SevenNet-0 (machine-learned potential) gives cubic Sr3PbO4 (Pm-3m) (remark: without LO-TO splitting) a highest optical phonon frequency at Γ of 244 cm-1.

HSE06 hybrid DFT gives tetragonal RhNi3 (I4/mmm) (on the lattice of CoNi3) (remark: doubtful: the run may have ended in a false, metastable or unconverged electronic or spin state; without LO-TO splitting) a highest optical phonon frequency at Γ of 322 cm-1.

HSE06+D3(BJ) gives Mo2SeTe3 (Pm) (remark: without LO-TO splitting) a highest optical phonon frequency at Γ of 333 cm-1.

r2SCAN meta-GGA predicts that rhombohedral ordered Ga0.5Al0.5N (R-3m) (at 6 GPa) (remark: without LO-TO splitting) has a highest optical phonon frequency at Γ of 737 cm-1.

r2SCAN meta-GGA gives Ca2Rh3Pd (R-3m) (remark: without LO-TO splitting) a highest optical phonon frequency at Γ of 260 cm-1.

r2SCAN meta-GGA gives tetragonal Cs2PbCl2Br2 (I4/mmm) (remark: without LO-TO splitting) a highest optical phonon frequency at Γ of 136 cm-1.

PET-OMat-S (machine-learned potential) predicts that monoclinic RhTeS2 (C2/m) (+2.4% biaxial strain in the (001) plane) (remark: without LO-TO splitting) has a highest optical phonon frequency at Γ of 327 cm-1.

MACE-MPA-0 (machine-learned potential) predicts that triclinic Ta8MnMo (P-1) (remark: without LO-TO splitting) has a highest optical phonon frequency at Γ of 230 cm-1.

optB88-vdW predicts that Cu3AuN (Pm-3m) (remark: without LO-TO splitting) has a highest optical phonon frequency at Γ of 524 cm-1.

r2SCAN meta-GGA predicts that rhombohedral Al7P2As3Sb2 (R3m) (+3% biaxial strain in the (10-10) plane) (remark: without LO-TO splitting) has a highest optical phonon frequency at Γ of 424 cm-1.

PET-OMAD-S (machine-learned potential) predicts that rhombohedral InGa4N2As3 (R3m) (at 6 GPa) (remark: without LO-TO splitting) has a highest optical phonon frequency at Γ of 617 cm-1.

DFT-LDA predicts that cubic Zn3SnO (Pm-3m) (remark: without LO-TO splitting) has a highest optical phonon frequency at Γ of 271 cm-1.